Calculated properties

At the r2SCAN level, Mo5 Si3 (I4/mcm, no. 140) (W₅Si₃ prototype, [001] tensile loading, all other stresses zero) (remark: past the first instability in r2SCAN) shows a length of the most stretched Mo–Mo bond at 40% tensile strain of 3.426 Å, a length of the most stretched Mo–Mo bond at 42.5% tensile strain of 3.487 Å and a length of the most stretched Mo–Mo bond at 45% tensile strain of 3.548 Å.

At the r2SCAN level, an ordered alloy with zirconium at a site fraction x = 1/16 on the molybdenum sublattice of Mo (Im3̄m, no. 229) (uncharged Mo₁₅Zr ordered cell, symmetry Pm-3m, pulled along [100] under uniaxial stress) shows a length of the most stretched Mo–Mo bond at 11.2% tensile strain of 3.646 Å, a length of the most stretched Mo–Mo bond at 12.5% tensile strain of 3.709 Å, a length of the most stretched Mo–Mo bond at 15% tensile strain of 3.847 Å and a length of the most stretched Mo–Mo bond at 17.5% tensile strain of 3.985 Å.